Q: What does PBE+D3(BJ) give for VW$_{2}$MoS$_{8}$ (space group P3m1, No. 156) (at p = 1 GPa)?
A: The change in volume is -1.828 %.

Task: estimate the GGA-PBEsol result for nitratine (NaNO3) (space group R-3c) (at 6 GPa).
Answer: change in volume -13.68 %

Q: What does GGA-PBE give for Ba2BiTaO6 (space group P4/mmm) (at 16 GPa)?
A: The change in volume is -10.26 %.

Q: What does GGA-PBEsol give for w-InN (at p = 4.5 GPa)?
A: The change in volume is -3.036 %.

Task: estimate the GGA-PBE result for ordered Hf$_{0.5}$Zr$_{0.5}$O$_{2}$ (space group P$\bar{4}$m2, No. 115) (at p = 4 GPa).
Answer: change in volume -2.230 %

Task: estimate the GGA-PBEsol result for Co$_{3}$PtPd$_{8}$Ni$_{4}$ (space group R3m, No. 160) (at p = 16 GPa).
Answer: change in volume -6.124 %

Q: What does GGA-PBE give for SrZrO$_{3}$ (space group P4mm, No. 99) (at p = 6 GPa)?
A: The change in volume is -3.930 %.

Task: estimate the r²SCAN result for La2PbHfO6 (space group R-3) (at 1.5 GPa).
Answer: change in volume -1.569 %

Task: estimate the GGA-PBE result for YLuGa$_{2}$O$_{6}$ (space group I$\bar{4}$2m, No. 121) (at p = 10 GPa).
Answer: change in volume -5.033 %

Task: estimate the GGA-PBE result for ordered Hf$_{0.4}$Zr$_{0.6}$O$_{2}$ (space group R$\bar{3}$m, No. 166) (at p = 6 GPa).
Answer: change in volume -2.329 %

Q: What does GGA-PBE give for CrAl$_{3}$O$_{6}$ (space group R3, No. 146) (at p = 6 GPa)?
A: The change in volume is -2.507 %.

Task: estimate the GGA-PBE result for ScCdInO$_{4}$ (space group R3m, No. 160) (at p = 3 GPa).
Answer: change in volume -2.136 %

Task: estimate the GGA-PBE result for NbZrCN (space group R3m, No. 160) (at p = 5 GPa).
Answer: change in volume -1.801 %

Q: What does PBE+D3(BJ) give for ordered GaTe$_{0.5}$Se$_{0.5}$ (space group R3m, No. 160) (at p = 4 GPa)?
A: The change in volume is -9.372 %.

Q: What does GGA-PBEsol give for Ag2CoAl (space group P4/mmm) (at 4 GPa)?
A: The change in volume is -2.496 %.

Q: What does PBE+D3(BJ) give for V2SSe2 (space group P-3m1) (at 2 GPa) (remark: doubtful: the run may have ended in a false, metastable or unconverged electronic or spin state)?
A: The change in volume is -10.21 %.

Task: estimate the GGA-PBEsol result for LaZn2 (space group P6/mmm) (at 3 GPa).
Answer: change in volume -4.705 %

Q: What does GGA-PBE give for LiScFe2O4 (space group P4/mmm) (at 8 GPa)?
A: The change in volume is -6.428 %.

Task: estimate the DFT-LDA result for SnSi$_{4}$CGe$_{4}$ (space group R3m, No. 160) (at p = 6 GPa).
Answer: change in volume -6.237 %

Q: What does GGA-PBEsol give for RuNiSi$_{2}$ (space group P4/mmm, No. 123) (at p = 3 GPa)?
A: The change in volume is -1.225 %.

Q: What does DFT-LDA give for BeAl (space group P$\bar{6}$m2, No. 187) (at p = 12 GPa)?
A: The change in volume is -9.506 %.

Task: estimate the GGA-PBEsol result for CaHf$_{2}$W$_{2}$S$_{6}$ (space group P4/mmm, No. 123) (at p = 5 GPa).
Answer: change in volume -4.457 %

Task: estimate the DFT-LDA result for ordered CdSe$_{0.5}$Te$_{0.5}$ (space group P3m1, No. 156) (at p = 4 GPa).
Answer: change in volume -6.511 %

Task: estimate the r²SCAN result for ordered W$_{0.5}$Mo$_{0.5}$O$_{3}$ (space group P4/mmm, No. 123) (at p = 12 GPa).
Answer: change in volume -4.365 %